crystal, space group, case, method, remark, result
zinc-blende ZnS, -, "S-on-Zn antisite (S_Zn), total magnetization (μB): 1 for q = +1, 0 for q = 0", DD-r²SCAN, such values missed their lab check, vertical emission energy if radiative (electron capture at charge +1) 2.43 eV; vertical photoionization energy (electron release from charge 0) 3.55 eV; vertical emission energy if radiative (hole capture at charge 0) 0.38 eV; vertical photoionization energy (hole release from charge +1) 1.51 eV
interstitial H in amorphous SnO2, -, "156-atom sample no. 2, Fermi level at the conduction band minimum, against ½H2", DD-PBE0, "a learned potential made the glass; the activation energy is too high, to judge by measurements on In-Ga-Zn oxides", lowest formation energy plus long-range migration barrier (charge +1) 0.00 eV
unmodified GaN (10-10) surface, -, "ordered monolayer of the phosphonic acid C12H27O3P (R-PO(OH)2 → RPO3H* + H*, R = dodecyl, H* on a surface anion), coverage 2.43 molecules nm⁻², 2 per surface cell", rev-vdW-DF2, "not checked against measurements; protons moved, so the layer isn't quite the equation's product", "reaction energy per molecule (from the uncoated surface and the gas, negative if favourable) -5.92 eV; reaction energy per area (from the uncoated surface and the gas, negative if favourable) -14.4 eV/nm²"
reaction N2H4* → 2 NH2* on Ru(0001) precovered with 2.0 tmm per nm², -, "1.02 nm² cell, tmm: trimethylenemethane", RPBE//rev-vdW-DF2, any barrier to entering the layer is left out, energy of the transition state relative to the gas-phase reactant 0.02 eV
reaction SiH2Cl2* → SiH2Cl* + Cl* on Si-terminated PtSi(011) (axes b < a < c) precovered with 6.3 Cl per nm², -, surface cell area 1.58 nm², harmonic transition-state theory on RPBE//rev-vdW-DF2, "the surface itself rearranges; the barrier may be too high, as the path starts above the reactants' lowest state; the layer rearranges into a higher form than its reference, and a lower one may exist; the reactant is unbound in this method, so this means little", log10 of the forward rate constant in s⁻¹ (200 °C) -22.7; log10 of the forward rate constant in s⁻¹ (300 °C) -16.7; log10 of the forward rate constant in s⁻¹ (400 °C) -12.5
the product complex of the gas-phase silylation RhCl3 + SiH2Cl2 → Rh(SiHCl2)Cl2 + HCl, -, singlet, ωB97M-V//ωB97X-D3(BJ), not checked against measurements; a ground state's spin is unsure, enthalpy at 298 K relative to the separated reactants -170.3 kJ/mol
the reaction SiH4* → SiH3* + H* on Co/Si-terminated CoSi(100) precovered with 2.6 acac per nm², -, "1.56 nm² cell, acac: acetylacetonate", rev-vdW-DF2, "this method missed its lab check on clean surfaces' barriers; the barrier may be too high, as the path starts above the reactants' lowest state", activation barrier from the adsorbed reactant 0.44 eV; reverse activation barrier from the separately adsorbed products 0.21 eV
m-HfO2, -, "vacancy-Si pair (V_O–Si_Hf), O site surrounded by 3 Hf atoms averaging 2.08 Å away, m_tot(q = +1) = 1 μB, m_tot(q = 0) = 0 μB, q = +1 not in its ground-state configuration", DD-r²SCAN, "one charge is never the lowest (negative U); the host also self-traps holes; such barriers missed their lab check, and real ones can be far lower", classical capture barrier from the configuration-coordinate curves (hole capture at charge 0) 1.24 eV; Marcus capture barrier (hole capture at charge 0) 0.94 eV
C–O bond scission in cyclo[C(CH3)(O)CHCHCHCH]* giving (MeCp)* + O* on Pt(111), -, -, RPBE//rev-vdW-DF2, -, activation barrier from the adsorbed reactant 1.15 eV
amorphous InGaZnO_x (In/Ga/Zn molar ratio 1/3/6), -, "Ga atom (bonded to 6 O; to 5 O without the defect; 2.68 Å from the defect) at interstitial H (charge -1; as a hydroxyl; nearest metals Zn at 2.5 Å, Ga at 2.5 Å, Zn at 2.5 Å, Ga at 2.7 Å and Zn at 3.0 Å)", LAK on r²SCAN geometries, "such values missed their lab check; a learned potential made the glass; metals trap two of the electrons, and in HSE06 such forms are almost never as stable as charge +1; includes a lasting rearrangement of the glass", quadrupole coupling C_Q of ⁷¹Ga -16.2 MHz
zinc-blende SiGe, F-43m, "Co on Si's site, an ordered alloy, charge -2, spin 3/2, about Td symmetry", HSE06 hybrid DFT, -, net spin on all the Co atoms 2.46 electrons; net spin on all the Ge atoms 0.28 electrons; net spin on all the Si atoms 0.27 electrons
gaseous FeBr(CO)4, -, name: bromotetracarbonyliron, binary-encounter-Bethe (BEB) theory on Hartree-Fock orbitals with an ωB97M-V threshold, not checked against measurements, total electron-impact ionization cross section at 10 eV 0.206 Å²; total electron-impact ionization cross section at 12 eV 0.919 Å²; total electron-impact ionization cross section at 15 eV 2.34 Å²